At the r2SCAN+rVV10 level, a neutral Sn atom on Si's site in clean Si(001)-2×1, strained by −3.0% in its plane (2.22 nm² cell) shows an average Sn-host bond distance d<sub>avg</sub> (surface atomic layer) of 2.66 angstrom, an average bond distance ⟨r⟩ to the surrounding host atoms for Sn in the second atomic plane of 2.58 angstrom, a mean length of the Sn atom's bonds to the host (in the third atomic layer (between the dimer rows)) of 2.54 Å, a mean length of the Sn atom's bonds to the host (in the third atomic layer (under a dimer row)) of 2.72 Å, a mean length of the Sn atom's bonds to the host (in the fourth atomic layer (between the dimer rows)) of 2.53 Å and a mean length of the Sn atom's bonds to the host (in the fourth atomic layer (under a dimer row)) of 2.51 Å.
According to r2SCAN+rVV10, a neutral Sn atom on Si's site in hydrogen-covered (11-20) surface of 4H-SiC (1.07 nm² supercell) has a mean length of the Sn atom's bonds to the host (in the top atomic layer) of 2.74 Å, a mean length of the Sn atom's bonds to the host (in the second atomic layer) of 2.11 Å, a mean length of the Sn atom's bonds to the host (in the third atomic layer) of 2.10 Å, a mean length of the Sn atom's bonds to the host (in the fourth atomic layer) of 2.09 Å and a mean length of the Sn atom's bonds to the host (in the fifth atomic layer) of 2.09 Å.